## β-Si3N4 [P63/m], Sb dopant on a Si site (Sb_Si)
DD-RSH-CAM results
remark: this method missed its lab check
maximum stable charge state: 1 e